Computed values

Within HSE06 ΔSCF on r2SCAN geometries, an O atom (neighbours Ga at 1.84 Å (which has 4 O), Ga at 1.90 Å (5 O), Ga at 1.98 Å (6 O)) in amorphous indium-gallium oxide (1:5 In:Ga) (quenched structure 1, no defects) (remark: not checked against measurements; a learned potential made the glass) is found to have a ΔEB(O 1s) with respect to the pristine-film O average of -0.23 eV. An interstitial Ag atom (Ag(i)) in 4H-CSi (#186) (overall spin moment 1 μB when the defect charge is +2, 0 μB when it is +1, metastable arrangement when it is +1) was studied in DD-r2SCAN (remark: such barriers missed their lab check, and real ones can be far lower), where its Eb (Marcus), hole capture, q = +1 equals 0.15 eV. the surface reaction CHCC_ads → CH_ads + C2_ads on Al3Ta(110), Al termination was studied in harmonic transition-state theory on r2SCAN+rVV10//rev-vdW-DF2 (remark: the same calculation in rev-vdW-DF2 missed its lab check on barriers), where its log10 kf(200 °C) in s⁻¹ equals -8.3, its log10 kf(300 °C) in s⁻¹ equals -4.5, its log10 kf(400 °C) in s⁻¹ equals -1.9 and its log10(k_rev/s⁻¹) at 300 °C, per site at unit coverages equals 8.0. one N atom replacing one O atom in amorphous Ga-Zn oxide (Ga:Zn atomic ratio 1:1) (relative to half a molecule each of N2 and O2, electron chemical potential at the CBM, O site originally bonded to Ga at 1.88, 1.88 and 1.97 Å) was studied in HISS (remark: a learned potential made the glass; not checked against measurements, and a related check on crystals missed; a single hole may be bound too weakly; one site in one model), where its formation energy at charge 0 equals 4.42 eV. MoO2Br2 adsorbed on a full inhibitor layer of (dimethylamino)trimethylsilane (bound by SiMe3(NMe2) → SiC5H14N* + ½ H2; 2.0 per nm²) on bare Mo(110) slab (1.54 nm² periodic slab model) was studied in r2SCAN+rVV10 (remark: the inhibitors move aside, over an unknown barrier), where its shortest adsorbate–surface O–Mo distance (O of the adsorbate, Mo of the surface) equals 2.02 Å, its minimum adsorbate–surface Mo–Mo distance equals 2.36 Å, its vertical position of the precursor's Mo atom relative to the topmost non-hydrogen atom of the unperturbed layer, positive above equals -2.8 Å and its net Bader charge of the adsorbed molecule equals -2.35 e. Within PBE0-D3(BJ)//ωB97X-D3(BJ), dissociative electron ionisation of isolated BH2(NH2) (products: BH2, NH2⁺, 2 e⁻) (remark: not checked against measurements) is found to have a thermochemical onset at 0 K of 17.04 eV. Within HSE06-D3//r2SCAN+rVV10, Hf(NEt2)4 adsorbed on hydroxylated monoclinic ZrO2(-111), with 4.5 bridging OH per nm² (coverage 0.56 per nm², reacted: HfC16H41N4 (with H from the surface, on O)) (remark: not checked against measurements; other products may be lower) is found to have a reactive adsorption energy relative to the gas-phase molecule (negative = exothermic) of -2.41 eV. Within r2SCAN+rVV10, the band of the bend of SiH bonded to three Si (4 modes per cell) at the reacting site after the step Cl* + H* → HCl(g) (with one atom from each of two neighbouring top atoms that aren't dimerised (SiH-Cl and SiH-H); each site atom also has an outer H) on Si(001)-2×1 with all other surface sites capped by H (slab model with a cell area of 2.4 nm²) (remark: not checked against measurements; this method's intensities are noisy on Si and Ge, and weak ones by twofold or more; the product may have lower forms) is found to have an absolute IR intensity A per cell (E-field perpendicular to the surface) of 0.7 km/mol. Within r2SCAN-D4//ωB97X-D3(BJ), the gas-phase electron-impact dissociative ionization Cu(CO) + e⁻ → CO⁺ + Cu + 2e⁻ (remark: not checked against measurements) is found to have a thermochemical onset at 0 K of 14.78 eV. The F–Al complex (F(i)–Al(Ga)) in GaInO4Zn (#10) (Ga and Zn ordered in rows, charge -1, atom: F with 1 Al at 1.82 Å, 2 Zn at 2.00 Å and 2 O at 2.27 Å, part of the defect) was studied in PBEsol ΔSCF on r2SCAN geometries (remark: such values missed their lab check, which had only other elements), where its F 1s BE shift referenced to the fluorine-on-oxygen defect with charge +1 equals -1.58 eV. Within DFT (r2SCAN), the Sn–As complex (Sn(Si)–As(Si)) in low quartz (O2Si) (defect charge of +1) is found to have a net Bader charge of one oxygen atom located 0.8 Å from the centre of the defect of -1.17 e, a net Bader charge of one oxygen atom located 2.3 Å from the centre of the defect of -1.33 e, a net Bader charge of one oxygen atom located 2.4 Å from the centre of the defect of -1.41 e, a net Bader charge of one oxygen atom located 2.8 Å from the center of the defect, for the lower-valued of 2 kinds of site there of -1.40 e, a Bader charge on a single O atom at 2.8 Å from the defect centre, the higher of 2 distinct values there of -1.33 e and a net Bader charge of one oxygen atom located 3.0 Å from the centre of the defect of -1.33 e. Within DFT-PBEsol, Si substituting for Mo at the coincidence interface of tetragonal MoSi2(110) with N-terminated wurtzite AlN(000-1) (one antisite atom per 0.71 nm², matched at 4:9 surface cells, rotated by 0.1°, AlN strained by -2.8% and -3.1%) (remark: the same calculation in r2SCAN missed its lab check; an idealized interface, with no sites tried inside the AlN; the conductor would break within itself first; the fracture surfaces are metastable) is found to have a work-of-separation change per antisite atom, Rice–Wang, MoSi2 fracture surface (embrittling if negative) of -2.00 eV. Within ωB97M-V//r2SCAN+rVV10, the reaction O-[C3H9Si]* + HfCl4 → O-HfCl3* + [C3H9Si]Cl at a full inhibitor layer of (dimethylamino)trimethylsilane (bound by SiMe3(NMe2) + H* → SiC3H9* + C2H7N; 2.7 per nm²) on amorphous WO3 with 4.1 OH/nm² (model of the native oxide on W) (1.46 nm² periodic slab model) (remark: not checked against measurements; from a constrained structure, not a true saddle; one patch of a glass that a learned potential made) is found to have a transition-state energy referenced to the reactants at infinite separation of 1.33 eV and an activation energy Ea referenced to the adsorbed state of 1.81 eV. Sb on Al's site in alpha-Al2O3 (R-3c) was studied in DFT (r2SCAN), where its shortest Sb–O bond length, q = +2 equals 1.92 Å, its Sb displacement from the ideal lattice site, charge state +2 equals 0.01 Å, its shortest Sb–O bond length, q = -1 equals 2.07 Å, its Sb displacement from the ideal lattice site, charge state -1 equals 0.61 Å, its shortest Sb–O bond length, q = -2 equals 2.08 Å and its Sb displacement from the ideal lattice site, charge state -2 equals 0.77 Å. Within LAK on r2SCAN geometries, an In atom (bonded to 5 O; 3.73 Å from the defect) at an O vacancy holding one H (charge +1; as H on metal; the missing O was bonded to 1 In, 1 Ga and 2 Zn; nearest metals Zn at 1.8 Å, Zn at 2.1 Å, In at 2.5 Å, Ga at 2.9 Å and Zn at 3.4 Å) in amorphous mixed oxide of indium, gallium and zinc in the atomic proportions 4:2:3 (remark: such values missed their lab check, which had only other elements; a learned potential made the glass) is found to have a ¹¹⁵In quadrupole coupling C_Q (eQV_zz/h) of 203 MHz. Within ωB97M-V//r2SCAN+rVV10, the reaction Ti* + 4 F* + 2 Hhfac(g) → Ti vacancy + TiF2(hfac)2(g) + 2 HF(g) at a top Ti atom (originally bonded to 4 O and 2 F) on fluorinated anatase TiO2(101) with an F coverage of 10.3 nm⁻² (in-plane supercell area: 1.16 nm2) (remark: r2SCAN+rVV10 missed its lab check on which materials etch) is found to have an energy change of the overall reaction per etched atom of 3.52 eV. Ru substituting for one Zr atom at a depth of 1.1 Å in Si-terminated ZrSi2(021) (axes c < a < b) was studied in r2SCAN+rVV10 on rescaled rev-vdW-DF2 geometries (remark: the same calculation in rev-vdW-DF2 missed its lab check on pure metals), where its substitution energy E_sub (Ru on the Zr site, elemental solid reference states) equals 1.32 eV and its ΔE_seg (this site minus the equivalent site at 4.6 Å depth) equals -1.54 eV. Within r2SCAN+rVV10, the reaction Cl* + H* → HCl(g) (recombinative desorption) at neighbouring atoms of two dimers in one row (Ge-Cl and Ge-H) on otherwise clean Si(001)-2×1, with its top three layers of Ge (2.36 nm² cell) is found to have a change in activation barrier due to zero-point energy of -0.05 eV. Within DFT (r2SCAN), As replacing Si at the Σ3 (112)[1-10] symmetrical tilt grain boundary in C1 CoSi2 (solute on the most highly compressed Si site, 1.04 nm² of boundary per solute atom) (remark: not checked against measurements) is found to have an E_seg vs. substitutional solute in bulk CoSi2 (E_seg < 0: segregation favored) of 0.02 eV. Within r2SCAN+rVV10//rev-vdW-DF2, c-CH(CH2CH3)CH2CH2CH2CH2/Ru(10-11) (remark: the same calculation in rev-vdW-DF2 missed its lab check) is found to have an Ead (negative = bound) of -1.12 eV and a formation energy relative to CH4(g) and H2(g) of 4.15 eV. the aqueous oxidation of the Si-Si bond of SiH2(SiH3)-SiH3 (a cluster model of silicon) by ClO⁻ (3 further explicit waters, etchant at 1 mol/L, an alternative to the lowest path found, one-step oxidation) was studied in PBE0-D3(BJ)/SMD//B3LYP-D4 (remark: this method missed its lab check), where its effective activation Gibbs energy at 25 °C (maximum rise above the lowest preceding minimum, reactants included) equals 53.7 kJ mol⁻¹. antipolar orthorhombic (Pbca) HfO2 with Sc on 6.25% of the cation sites and compensating vacancies on 1.56% of the O sites (stress-free, one quasi-random Hf30Sc2O63 cell) was studied in r2SCAN+rVV10, where its average effective coordination number of Sc equals 6.3, its mean Sc bond length equals 2.139 Å, its average effective coordination number of Hf equals 6.8, its mean Hf bond length equals 2.130 Å, its average effective coordination number of O equals 3.5 and its mean O bond length equals 2.129 Å. The removal of one surface atom as GaCl3(g) on Cl-covered GaAs(110) at a coverage of 17.7 Cl atoms/nm², starting from the clean surface (in-plane supercell area: 1.35 nm2) was studied in HSE06//r2SCAN+rVV10 (remark: not checked against measurements; a rebuilt layer, which a real surface needn't reach; an upper bound), where its ΔE_removal at the most favorable site found, with any ligands drawn from the surface equals 0.28 eV. Within r2SCAN+rVV10//rev-vdW-DF2, c-C(O)CCHCHCH/Cu(111) (remark: the same calculation in rev-vdW-DF2 missed its lab check) is found to have a formation energy E_f with respect to gaseous H2O, CH4 and H2 of 7.82 eV.